compound; case; functional; remark; log10 of the equilibrium fractional coverage by the intact molecule, ignoring reactions (250 °C)
Si(100)-(2×1) surface with one OH and one H per dimer and all OH groups aligned on one side of the row; bis(cyclopentadienyl)ruthenium adsorbed, cell footprint 1.18 nm², gas pressure set to 10 Pa; transition-state theory on optB88-vdW//r2SCAN+rVV10; not checked against measurements; -4.5
amorphous SiO2 film surface with an areal OH density of 4.1/nm²; "Co(CO)3(NO) adsorbed on a full inhibitor layer of (dimethylamino)trimethylsilane (bound by SiMe3(NMe2) + H* → SiC3H9* + C2H7N; 2.8 per nm²), cell footprint 1.45 nm², gas pressure set to 10 Pa"; transition-state theory on optB88-vdW//r2SCAN+rVV10; "not checked against measurements; one patch of a glass that a learned potential made; the slab has a lower form; with estimated vibrations"; -7.5
clean (0001) facet of Ru; "tricarbonyl(trimethylenemethane)ruthenium adsorbed on a full inhibitor layer of 1,2-ethanedithiol (bound by ethanedithiol → C2H5S2* + ½ H2; 3.2 per nm²), less one molecule per cell,, cell footprint 1.57 nm², gas pressure set to 10 Pa"; transition-state theory on rev-vdW-DF2//r2SCAN+rVV10; "not checked against measurements; the inhibitors move aside, over an unknown barrier; with estimated vibrations"; 0.0
clean (110) facet of W; "tetrakis(dimethylamido)hafnium adsorbed on a full inhibitor layer of octylphosphonic acid (bound by OctPO3H2 → PC8H18O3* + ½ H2; 5.4 per nm²), less one molecule per cell,, cell footprint 1.48 nm², gas pressure set to 10 Pa"; transition-state theory on rev-vdW-DF2//r2SCAN+rVV10; "not checked against measurements; the reference layer relaxed to a lower form; with estimated vibrations"; -11.5
amorphous MoO3, OH coverage 4.1 nm⁻² (native MoOx model); "tricarbonyl(trimethylenemethane)ruthenium adsorbed on a full inhibitor layer of butylphosphonic acid (bound by BuPO3H2 + OH* → PC4H10O3* + H2O; 3.4 per nm²), less one molecule per cell,, cell footprint 1.46 nm², gas pressure set to 10 Pa"; transition-state theory on rev-vdW-DF2//r2SCAN+rVV10; "not checked against measurements; a structure isn't fully relaxed; one patch of a glass that a learned potential made; the reference layer relaxed to a lower form; with estimated vibrations"; -9.2
bare amorphous Al2O3; bis(ethylbenzene)molybdenum adsorbed, 1.11 nm² cell, gas at 10 Pa; transition-state theory on ωB97M-V//r2SCAN+rVV10; "not checked against measurements; crowded by its periodic images; includes a rearrangement of the surface; one patch of a glass that a learned potential made"; 0.0
amorphous Si3N4 with 4.3 NH2 and 4.3 NH per nm²; "tetrakis(dimethylamido)hafnium adsorbed on a full inhibitor layer of 1,2-ethanedithiol (bound by ethanedithiol + NH2* → C2H5S2* + NH3; 3.4 per nm²), less one molecule per cell,, 1.16 nm² cell, gas at 10 Pa"; transition-state theory on ωB97M-V//r2SCAN+rVV10; "not checked against measurements; one patch of a glass that a learned potential made; the reference layer relaxed to a lower form; the slab has a lower form; with estimated vibrations"; -6.4
hydroxylated monoclinic ZrO2(-111), with 4.5 bridging OH per nm², carrying the product of Ru(dmbd)(CO)3 → Ru(dmbd)(CO)2* + CO; H2 adsorbed, cell footprint 1.33 nm², gas pressure set to 10 Pa; transition-state theory on r2SCAN+rVV10; not checked against measurements; -7.8